r²SCAN predicts that crystalline NiW deposited on a-HfO2, interfacial oxygen 7 nm⁻² (remark: a learned potential made the glass) has a work function of the separated electrode of 5.458 eV and an unrelaxed work of separation of 2.071 J m⁻².
r²SCAN gives largely disordered lanthanum deposited on a-HfSiO4, interfacial oxygen 4.5 nm⁻² (remark: a learned potential made the glass) a work function of the separated electrode of 2.707 eV.
r²SCAN predicts that crystalline NbTiN2 on amorphous Al2O3 with 7 O/nm² between them (remark: a learned potential made the glass) has a work function of the separated electrode of 6.196 eV.
r²SCAN predicts that Mn3Ta deposited on a-Al2O3 (remark: a learned potential made the glass) has a work function of the separated electrode of 4.009 eV and an unrelaxed work of separation of 2.667 J m⁻².
r²SCAN gives crystalline Zr3TiN4 on amorphous ZrO2 with 7 O/nm² between them (remark: a learned potential made the glass) a work function of the separated electrode of 5.010 eV.
r²SCAN predicts that crystalline ReW deposited on a-HfO2, interfacial oxygen 4.5 nm⁻² (remark: a learned potential made the glass) has a work function of the separated electrode of 5.733 eV and an unrelaxed work of separation of 3.872 J m⁻².
r²SCAN predicts that crystalline V3WN4 deposited on a-ZrO2, interfacial oxygen 7 nm⁻² (remark: a learned potential made the glass) has a work function of the separated electrode of 6.560 eV.
r²SCAN gives Nb3Pt deposited on a-Al2O3 (remark: a learned potential made the glass) a work function of the separated electrode of 3.868 eV and an unrelaxed work of separation of 2.732 J m⁻².
r²SCAN gives crystalline Ti3ZrC4 deposited on a-ZrO2, interfacial oxygen 4.5 nm⁻² (remark: a learned potential made the glass) a work function of the separated electrode of 4.810 eV.
r²SCAN predicts that largely disordered CuHf deposited on a-HfO2, interfacial oxygen 4.5 nm⁻² (remark: a learned potential made the glass) has a work function of the separated electrode of 4.139 eV.
r²SCAN predicts that crystalline NbAlC2 on amorphous HfSiO4 with 7 O/nm² between them (remark: a learned potential made the glass) has a work function of the separated electrode of 5.159 eV.
r²SCAN predicts that crystalline IrNb on amorphous ZrO2 (remark: a learned potential made the glass) has a work function of the separated electrode of 4.327 eV and an unrelaxed work of separation of 4.279 J m⁻².
r²SCAN gives crystalline Hf3AlN4 deposited on a-Al2O3, interfacial oxygen 7 nm⁻² (remark: a learned potential made the glass) a work function of the separated electrode of 4.991 eV.
r²SCAN gives crystalline MoV deposited on a-HfSiO4 (remark: a learned potential made the glass) a work function of the separated electrode of 4.631 eV and an unrelaxed work of separation of 2.096 J m⁻².
r²SCAN gives crystalline TiWC2 deposited on a-HfSiO4, interfacial oxygen 4.5 nm⁻² (remark: a learned potential made the glass) a work function of the separated electrode of 5.001 eV.
r²SCAN predicts that Zn3W deposited on a-Al2O3 (remark: a learned potential made the glass) has a work function of the separated electrode of 4.089 eV and an unrelaxed work of separation of 0.967 J m⁻².